DFT results

Calculations on Pr2O2Te in I4/mmm (gap: HSE06, wavelength: 589, thickness: 500) with r2SCAN with independent particles and HSE06's gap, where absorption reaches 1 per μm (remark: by direct transitions alone, 0.62 eV above the indirect gap) yield a photon energy at which the absorption coefficient reaches 1 μm⁻¹ of 2.97 eV.

With r2SCAN+U with independent particles and HSE06's gap, where absorption reaches 1 per μm, we obtain for BaO8V3 in P21/m, no. 11 (gap: HSE06, wavelength: 365, thickness: 500) (remark: by direct transitions alone, 0.02 eV above the indirect gap) a photon energy at which the absorption coefficient reaches 1 μm⁻¹ of 3.08 eV.